Computed values

1. Zn3In2Ge3N8 (Pc): r2SCAN net moment 0.00 μB/atom
2. Y2PtP (P63/mmc, hexagonal): r2SCAN net moment 0.00 μB/atom
3. ZrGa2 (Cmmm, orthorhombic): r2SCAN net moment 0.00 μB/atom
4. SrSiHF7 (P1, triclinic): r2SCAN net moment 0.00 μB/atom
5. Li2NiCrO4 (Cmmm, orthorhombic): r²SCAN+U net moment 0.00 μB/atom
6. RbBr3 (C2/m, monoclinic): r2SCAN net moment 0.00 μB/atom
7. Rb2AgBiCl6 (Fm-3m, cubic): r²SCAN+rVV10 net moment 0.00 μB/atom
8. Mo2AsTeSe3 (P-3m1, trigonal): r²SCAN+D4 net moment 0.00 μB/atom
9. RaHfN2 (P4/nmm): r2SCAN net moment 0.00 μB/atom
10. Rb2Pd (Fm-3m, cubic): r²SCAN+rVV10 net moment 0.00 μB/atom
11. ThB2C (Pmma): PBEsol net moment 0.00 μB/atom
12. LiGeF3 (P63mc, hexagonal): PBE net moment 0.00 μB/atom
13. Na3Ca2SbO6 (C2/m, monoclinic): r2SCAN net moment 0.00 μB/atom
14. PbV2O6 (P-31m, trigonal): r2SCAN net moment 0.00 μB/atom
15. Cu3TeI (P21): r²SCAN+rVV10 net moment 0.00 μB/atom
16. BaSrBiTaO6 (R3, rhombohedral): HSE06 net moment 0.00 μB/atom